Formula & Symmetry & Case & Functional & Result \\
\hline
VCr₄Al & - & (101) thin film, thickness ~8 Å, Fe replacing the outermost Cr atoms & PBEsol & E_vac − EF 4.38 eV \\
Sb₂Te₃ (antimony(III) telluride) & - & 2D form & HSE06 & calculated widest gap in the density of states around EF 1.083 eV; calculated gap between the highest occupied and lowest unoccupied levels 1.083 eV \\
YbCu₂ & P6₃/mmc & Cu-site Mn (site 1 of 2), sublattice concentration 1/24 & PBEsol & net spin magnetic moment per cell 3.74 Bohr magnetons; highest spin moment of any atom 3.155 Bohr magnetons \\
BiVO₄ (BVO) & C2 & (100) facet, 9.5-Å-thick slab & AM05 & ionization energy 6.99 eV \\
Y5P4Sb & R-3m & - & PBEsol & cell volume per atom 23.2 Å^3/atom \\
IrPTe & Pca21 & (010) surface, 6.1 Å film & LDA & electron affinity (EA) 4.49 eV \\
Sr₂MgPd₃Ge₄ & C222 & Sr-site La, sublattice concentration 1/6 & r2SCAN+SOC & DOS within ~0.4 eV of EF 0.454 states/eV per atom \\
L12 Fe₃Ge & - & - & PBEsol+DMFT & largest persistent d-electron local moment in the paramagnet 1.753 Bohr magnetons; highest instantaneous on-site magnetic moment of the d electrons 2.310 Bohr magnetons \\